Calculated properties

According to PBE0, the (v_{Si}–P_{Si}) defect complex in beta-Si3N4 (remark: the host may rearrange around P_Si–v_Si(-2); P_Si–v_Si can rearrange into a lower defect; v_Si can rearrange into a lower defect) has a binding energy (positive if they attract) (P_Si(+1) + v_Si(-3) → P_Si–v_Si(-2)) of 2.30 eV. According to HSE06 hybrid DFT, Ta on Mo's site next to a vacancy of Mo in 2H-MoS2 in P63/mmc has a binding energy (positive if they attract) (Ta_Mo(-1) + v_Mo(0) + h⁺ → Ta_Mo–v_Mo(0)) of 0.45 eV, a binding energy (positive if they attract) (Ta_Mo(-1) + v_Mo(0) → Ta_Mo–v_Mo(-1)) of 0.30 eV and a binding energy (positive if they attract) (Ta_Mo(-1) + v_Mo(-1) → Ta_Mo–v_Mo(-2)) of -0.29 eV. According to r2SCAN meta-GGA, the (Sr_{Zr}–Ca_{Zr}) defect complex in monoclinic ZrO2 in P21/c, no. 14 (remark: the host may rearrange around Ca_Zr–Sr_Zr(-2); the host may rearrange around Sr_Zr(0)) has a binding energy (positive if they attract) (Ca_Zr(-2) + Sr_Zr(0) → Ca_Zr–Sr_Zr(-2)) of 0.99 eV. At the HSE06 hybrid DFT level, Ga on Ti's site next to Mg on Ti's site in rutile TiO2 in P42/mnm (remark: sensitive to the host's soft mode) shows a binding energy (positive if they attract) (Ga_Ti(-1) + Mg_Ti(-2) → Ga_Ti–Mg_Ti(-3)) of 0.07 eV. According to HSE06 hybrid DFT, the (v_{In}–F_{O}) defect complex in bixbyite In2O3 (remark: the host may rearrange around F_O–v_In(+2); the host may rearrange around v_In(+1)) has a binding energy (positive if they attract) (F_O(+1) + v_In(+1) → F_O–v_In(+2)) of 0.60 eV. At the HSE06 hybrid DFT level, the (Zn_{Si}–Ga_{Si}) defect complex in Si-I shows a binding energy (positive if they attract) (Fermi level at the valence band's top) of 1.18 eV, a binding energy (positive if they attract) (Fermi level at mid-gap) of 0.70 eV, a binding energy (positive if they attract) (Fermi level at the conduction band's bottom) of -0.39 eV and a binding energy (positive if they attract) (between neutral defects) of 1.18 eV. According to HSE06 hybrid DFT, C on N's site next to Mg on B's site in h-BN in P63/mmc has a binding energy (positive if they attract) (Fermi level at the valence band's top) of 0.80 eV and a binding energy (positive if they attract) (between neutral defects) of 1.07 eV. At the HSE06 hybrid DFT level, the (Sc_{Ga}–C_{N}) defect complex in wurtzite GaN shows a binding energy (positive if they attract) (Fermi level at mid-gap) of -0.47 eV, a binding energy (positive if they attract) (Fermi level at the conduction band's bottom) of -0.47 eV and a binding energy (positive if they attract) (between neutral defects) of 0.16 eV.